DFT results

Calculations on In4Se3S [R3m] (+2% (0001) biaxial strain) with HSE06+D3(BJ) yield a calculated band-gap energy of 0.87 eV.

With hybrid DFT (HSE06), we obtain for AgBiO2 [P21/m] (remark: doubtful: it includes the strain energy of another functional's geometry) a relative energy vs. the C2/m polymorph of -16.93 meV atom⁻¹.

With hybrid DFT (HSE06), we obtain for RuLiZn2 [P4/mmm] a minimum optical phonon frequency ω_min at the Γ point (imaginary modes negative) of 127.9 cm-1.

With hybrid DFT (HSE06), we obtain for Sr2Co3Ge [R-3m] (remark: doubtful: the cell isn't fully relaxed) a density of electronic states g(E) within roughly 0.2 eV on either side of the Fermi level of 0.445 states/eV per atom, a degree of spin polarisation around E_F of -14.92 %, an elastic stiffness coefficient c11 of 37.81 GPa, an elastic stiffness coefficient c12 of 118.4 GPa, an elastic stiffness coefficient c13 of 16.71 GPa and an elastic stiffness coefficient c33 of 90.92 GPa.